Computed values

According to r2SCAN+rVV10, tin ditelluride [R-3m] has an absorption of a small sphere in water (400 to 700 nm) of 16 μm²/μm³ and an absorption of a small sphere in water (700 to 1350 nm) of 5.6 μm²/μm³.
At the r2SCAN meta-GGA level, Ba2Ag2Sn [C2/c] shows an absorption of a small sphere in water (400 to 700 nm) of 23 μm²/μm³ and an absorption of a small sphere in water (700 to 1350 nm) of 5.3 μm²/μm³.
According to r2SCAN meta-GGA, La3Au9Sn2 [Immm] has an absorption of a small sphere in water (400 to 700 nm) of 23 μm²/μm³ and an absorption of a small sphere in water (700 to 1350 nm) of 4.3 μm²/μm³.
According to r2SCAN meta-GGA, SrCaCu2Zn2 [P-3m1] has an absorption of a small sphere in water (400 to 700 nm) of 29 μm²/μm³ and an absorption of a small sphere in water (700 to 1350 nm) of 6.4 μm²/μm³.